## MgGeP2 (space group I-42d)
r2SCAN with spin-orbit coupling results
r²SCAN spin-splitting energy ΔE at the VBM: 0.000 meV
coefficient of the k-linear term in the valence-band-edge spin splitting calculated with r2SCAN: 0.02 eV Å
r2SCAN Rashba fraction of the VBM spin texture: 0.00 %
r²SCAN spin-splitting energy ΔE at the CBM: 0.000 meV
linear spin-splitting coefficient at the conduction band minimum (r2SCAN): 0.05 eV Å

## tetragonal CaZrPd2 (space group P4/mmm, tetragonal)
r2SCAN results
magnetic moment per atom: 0.00 μB per atom

## tetragonal ordered Mg0.5Cd0.5SiAs2 (space group I-4, tetragonal), silicon-site boron (B_Si)
the study of a defect (r2SCAN, along one configuration coordinate) results
defect electron-phonon coupling strength (Huang-Rhys S): 4.1
room-temperature spectral width of the acceptor emission: 0.22 eV

## orthorhombic LaAsS (space group Pnma, orthorhombic)
HSE06 results
calculated bandgap energy: 0.59 eV